Computed values

formula & space group & system & theory & remark & result & measured \\
\hline
Sn₂CaO₄ & Imma & - & r2SCAN + SOC & - & Seebeck coefficient S (undoped, DOS scattering, 900 K) -602 uV/K & - \\
Al5P3Se3 & Pmm2 & at 600 K & r²SCAN & - & Λ_median of heat-carrying phonons 29 nm; thermal-conductivity-weighted median phonon group velocity 2.6 km s⁻¹; τ_median of heat-conducting phonons 12 ps & - \\
NaS2 & I-42d & - & r²SCAN & signs depend on the cell's orientation & piezoelectric modulus e14 0.03 C m⁻²; piezoelectric modulus e36 0.05 C m⁻² & - \\
GaInCu₂Te₂Se₂ & C2 & at 300 K & r2SCAN+rVV10 & - & intragrain lattice thermal conductivity along a for a grain size of 100 nm 2.8 W/(m·K); κ_L along b in a single 100 nm grain 2.5 W/(m·K); lattice thermal conductivity along the c axis within a single 100 nm grain 2.9 W/(m·K) & - \\
ScAgSrSe₃ & P2₁/m & - & r2SCAN + SOC & The undoped crystal's own electrons and holes change the coefficient by 10 μV/K or more up to 10¹⁸ per cm³ at 900 K, and the second set's often at heavier doping and lower temperature too. Those values hang on the gap, and on giving electrons and holes the same relaxation time. r2SCAN usually makes a gap too narrow. HSE06 gives these bands a gap of 1.40 eV & undoped thermopower at 600 K with ∇T along the direction of best electrical conduction 131 uV/K; undoped thermopower at 900 K with ∇T along the direction of best electrical conduction 58 uV/K; thermopower S at 600 K (undoped, direction of second-highest electrical conductivity) -525 uV/K; thermopower S at 900 K (undoped, direction of second-highest electrical conductivity) -414 uV/K; Seebeck coefficient S of the undoped material at 600 K along the principal axis of lowest conductivity 29 uV/K; Seebeck coefficient S of the undoped material at 900 K along the principal axis of lowest conductivity 56 uV/K & - \\
BaTeS₃ & Pnma & Ba(3d5/2) photoemission peak & HSE06 & - & binding energy E_B (E_VBM = 0) 775.23 eV & - \\
InAuLi₂ & F4̄3m & - & r2SCAN + SOC & The undoped crystal's own electrons and holes change the coefficient by 10 μV/K or more up to 10²⁰ per cm³ at 300 K, up to 10²¹ at 600 K and up to 10²¹ at 900 K, and the second set's often at heavier doping and lower temperature too. Those values, of which some even have their sign reversed, hang on the overlap, and on giving electrons and holes the same relaxation time. r2SCAN can close a real gap. HSE06 gives these bands no gap & equilibrium electron-hole pair density of the undoped crystal at 300 K 1.1e+22 cm^-3; equilibrium electron-hole pair density of the undoped crystal at 600 K 1.1e+22 cm^-3; equilibrium electron-hole pair density of the undoped crystal at 900 K 1.1e+22 cm^-3 & - \\
NbFeMn₂O₆ & R3 & at 300 K & r2SCAN+U & - & frequency at which the normalised accumulated lattice thermal conductivity for 100 nm crystallites reaches 50% 85 1/cm; frequency at which the normalised accumulated lattice thermal conductivity for 100 nm crystallites reaches 90% 198 1/cm & - \\
PdCaSeO₆ & P312 & - & r²SCAN & - & strongest infrared line wavenumber 510 1/cm; maximum IR mode intensity 2722 km/mol; total infrared absorption intensity 5433 km/mol; highest LO frequency of the IR-active modes 710 1/cm & - \\
Sr2Fe2O5 & Ima2 & - & HSE06 & - & electronic part of the relative permittivity (ε_el) 4.36; refractive index 2.09; optical birefringence 0.072; electronic zero-frequency reflectivity R(0) 0.124; α_e 15.4 Å³ per formula unit & - \\
Ti₄Ca₄O₁₁ & P1 & - & r2SCAN+U & - & mean Ca on-site force constant 112 N/m; mean Ti on-site force constant 309 N/m; mean O on-site force constant 175 N/m & - \\
CoCs₂S₂ & Ibam & - & r2SCAN+rVV10 & - & max. phonon frequency 316 1/cm; frequency of the uppermost LO branch as q → 0 316 1/cm; average phonon wavenumber 137 1/cm; Θ_D from the first moment of the phonon DOS 264 K; widest phononic band gap 80 1/cm; ZPVE 25.6 meV atom⁻¹ & - \\
DyLiO₂ & Pnma & at 300 K & r²SCAN & - & phonon frequency below which 50% of the heat is carried 53 1/cm; phonon frequency below which 90% of the heat is carried 157 1/cm & - \\
SmK₂P₂S₇ & C2 & - & r2SCAN+rVV10 & - & max. phonon frequency 648 1/cm; frequency of the uppermost LO branch as q → 0 648 1/cm; average phonon wavenumber 233 1/cm; Θ_D from the first moment of the phonon DOS 447 K; widest phononic band gap 100 1/cm; ZPVE 43.3 meV atom⁻¹ & - \\
GaInCuAgTe₄ & I4̄ & p-type conduction & HSE06 + SOC & - & thermopower at 300 K for a doping level of 1e+18 cm⁻³ 420 uV/K; thermopower at 300 K for a doping level of 1e+19 cm⁻³ 237 uV/K; thermopower at 300 K for a doping level of 1e+20 cm⁻³ 91 uV/K; thermopower at 300 K for a doping level of 1e+21 cm⁻³ 29 uV/K & - \\
MoLi₆N₄ & P4₂/nmc & - & r²SCAN & - & rms vibrational amplitude of lithium along a single axis at T = 0 K 0.079 Å; rms vibrational amplitude of molybdenum along a single axis at T = 0 K 0.031 Å; rms vibrational amplitude of nitrogen along a single axis at T = 0 K 0.055 Å & - \\
Pd₄SrO₈ & R3̄m & at 600 K & r²SCAN & - & phonon frequency below which 50% of the heat is carried 87 1/cm; phonon frequency below which 90% of the heat is carried 272 1/cm & - \\
Au₂Ho & I4/mmm & - & r²SCAN & - & unscreened plasma frequency 5.1 eV; root-mean-square Fermi velocity 0.79 ×10⁶ m/s; ħω_ln 9.0 meV; Allen–Dynes root-mean-square phonon frequency ω_2 11 meV; λ⟨(ħω)²⟩ 25 meV²; phonon energy at which the cumulative electron-phonon coupling λ(ω) reaches half its total 8.7 meV & - \\
BiAgBaSe₃ & P2₁/m & - & HSE06 + SOC & - & undoped thermopower at 600 K with ∇T along the direction of best electrical conduction -471 uV/K; undoped thermopower at 900 K with ∇T along the direction of best electrical conduction -348 uV/K; thermopower S at 600 K (undoped, direction of second-highest electrical conductivity) -805 uV/K; thermopower S at 900 K (undoped, direction of second-highest electrical conductivity) -559 uV/K; Seebeck coefficient S of the undoped material at 600 K along the principal axis of lowest conductivity -543 uV/K; Seebeck coefficient S of the undoped material at 900 K along the principal axis of lowest conductivity -22 uV/K & - \\
SrLiAs & Pnma & - & r²SCAN & - & square root of the a-axis mean-square displacement of As at 298 K 0.095 Å; square root of the b-axis mean-square displacement of As at 298 K 0.086 Å; rms thermal displacement of As atoms parallel to c at 298 K 0.102 Å & - \\
Nb3B2 & P4/mbm & - & r²SCAN & - & Tc with μ* = 0.10 0.00 K; Tc with μ* = 0.16 0.00 K & - \\
TaErO₄ & P2/c & at 600 K & r²SCAN & - & third-order force as a percentage of the second-order force for classical thermal displacements 20; percentage of the inverse lifetime of heat-carrying phonons due to four-phonon collisions 10; percentage contribution of tunneling to thermal conductivity 15 & - \\
zincite (ZnO) & - & - & r2SCAN + SOC & The undoped crystal's own electrons and holes change the coefficient by 10 μV/K or more up to 10¹⁸ per cm³ at 900 K, and the second set's often at heavier doping and lower temperature too. Those values hang on the gap, and on giving electrons and holes the same relaxation time. r2SCAN usually makes a gap too narrow. HSE06 gives these bands a gap of 2.52 eV & undoped conductivity σ divided by scattering time τ at 900 K 0.0046 ×10¹⁸ per Ω m s & - \\
AuLa₂As₂O & C2/m & p-type conduction & r2SCAN + SOC & The undoped crystal's own electrons and holes change the coefficient by 10 μV/K or more up to 10¹⁹ per cm³ at 300 K, up to 10²⁰ at 600 K and up to 10²⁰ at 900 K, and the second set's often at heavier doping and lower temperature too. Those values, of which some even have their sign reversed, hang on the gap, and on giving electrons and holes the same relaxation time. r2SCAN usually makes a gap too narrow. HSE06 gives these bands a gap of 0.27 eV & thermopower at 600 K for a doping level of 1e+18 cm⁻³ -18 uV/K; thermopower at 600 K for a doping level of 1e+19 cm⁻³ 43 uV/K; thermopower at 600 K for a doping level of 1e+20 cm⁻³ 136 uV/K & - \\
RuLaSi₂ & P2₁/m & - & r²SCAN & - & percent change in lattice parameter a per 1% change in volume 0.23; percent change in lattice parameter b per 1% change in volume 0.45; percent change in lattice parameter c per 1% change in volume 0.32 & - \\
Al2O3 & Pbca & at 300 K & r²SCAN & - & lattice thermal conductivity 20 W/(m·K); isotopically pure lattice thermal conductivity 20 W/(m·K); κ_lat (grain size 100 nm) 13 W/(m·K); lattice thermal diffusivity (D_lat) 6.3 mm²/s; isochoric heat capacity Cv 3.13 MJ/(m³ K); heat-capacity-weighted anharmonic linewidth-to-frequency ratio in percent 0.83 & Al2O3 (α, R-3c): thermal conductivity 40 W/(m K) (approximate) \\
Au₂BaGeSe₂S₂ & C2 & - & r2SCAN+rVV10 and r2SCAN & - & strongest infrared line wavenumber 346 1/cm; maximum IR mode intensity 284 km/mol; total infrared absorption intensity 1249 km/mol; highest LO frequency of the IR-active modes 379 1/cm & - \\
Ag₂BaO₄ & I4₁/a & - & HSE06 & - & electronic part of the relative permittivity (ε_el) 6.28; refractive index 2.51; optical birefringence 0.525; electronic zero-frequency reflectivity R(0) 0.184; α_e 16.1 Å³ per formula unit & - \\
L12 Mn3Ge & Pm-3m & at 300 K & r²SCAN & - & phonon frequency below which 50% of the heat is carried 146 1/cm; phonon frequency below which 90% of the heat is carried 212 1/cm & - \\
YKSiS₄ & P2₁ & - & r²SCAN & - & maximum TSM electromechanical coupling k² 1.0 %; largest thin-film piezoelectric coefficient e_31,f 0.17 C m⁻²; energy harvesting figure of merit in the optimum orientation 0.43 GPa & - \\
Ca₃SrS₄ & Cmmm & - & r²SCAN & - & highest LO frequency of the IR-active modes 336 1/cm & - \\
InHg₂AgTe₄ & I4̄2m & p-type conduction & HSE06 + SOC & - & thermopower at 300 K for a doping level of 1e+18 cm⁻³ 426 uV/K; thermopower at 300 K for a doping level of 1e+19 cm⁻³ 237 uV/K; thermopower at 300 K for a doping level of 1e+20 cm⁻³ 90 uV/K; thermopower at 300 K for a doping level of 1e+21 cm⁻³ 27 uV/K & - \\